LDA run on Li2MgAg4Cd in C2/m finished: N(E) within ~0.4 eV of E_F = 0.310 states/eV per atom
optB88-vdW run on ScAl2As3 (scandium aluminum arsenide) in P-6m2 finished: N(E) within ~0.4 eV of E_F = 0.283 states/eV per atom
PBEsol run on hexagonal WC in P-6m2, Bi-on-W substitution, 1 out of 18 finished: N(E) within ~0.4 eV of E_F = 0.199 states/eV per atom
PBE+D3 run on Si7C3Ge4 in R3m finished: N(E) within ~0.4 eV of E_F = 0.105 states/eV per atom